{"compound": "gaseous ZnHI", "system": "name: hydridoiodozinc", "method": "binary-encounter-Bethe (BEB) theory on Hartree-Fock orbitals with an ωB97M-V threshold", "remark": "not checked against measurements", "Maxwellian electron-impact ionization rate coefficient at Te = 2 eV [m³/s]": 5.2e-16, "Maxwellian electron-impact ionization rate coefficient at Te = 3 eV [m³/s]": 3.6e-15, "Maxwellian electron-impact ionization rate coefficient at Te = 5 eV [m³/s]": 1.9e-14, "Maxwellian electron-impact ionization rate coefficient at Te = 10 eV [m³/s]": 8e-14}
{"compound": "Si(100)-(2×1):OH,H with one OH and one H per dimer and the OH groups aligned along one side of the row", "system": "reaction O-H* + SiH2(NEt2)2 → O-SiH2(NEt2)* + HNEt2 (first ligand exchange), slab model with a 1.18 nm² lateral cell", "method": "HSE06-D3(BJ)//r2SCAN+rVV10", "remark": "r2SCAN+rVV10 missed its lab check on barriers", "overall energy barrier including desorption (largest rise from any state to a later one) [eV]": 0.51}
{"compound": "oxygen vacancy near the SiO2/Si(110) interface", "system": "5.5 Å inside amorphous SiO2 from interface 2, site with 2 bonds to Si, EF set at EV of Si, exchange with O2 molecules", "method": "r2SCAN meta-GGA", "remark": "one site in one model; not converged with the cell's size; not checked against measurements", "formation energy of the defect with charge q = +2 [eV]": 8.57}
{"compound": "amorphous In-Ga-O with In:Ga = 3:1", "system": "In atom (bonded to 6 O; 2.95 Å from the defect) at an O vacancy holding two H (charge +2; as one H on metal and a hydroxyl; the missing O was bonded to 1 In and 2 Ga; nearest metals Ga at 1.7 Å, Ga at 2.2 Å, In at 2.4 Å, In at 3.2 Å and Ga at 3.4 Å)", "method": "r2SCAN meta-GGA", "remark": "such values missed their lab check, which had only other elements; a learned potential made the glass; includes a lasting rearrangement of the glass", "¹¹⁵In nuclear quadrupole coupling constant (C_Q) [MHz]": -278, "EFG asymmetry parameter η": 0.08}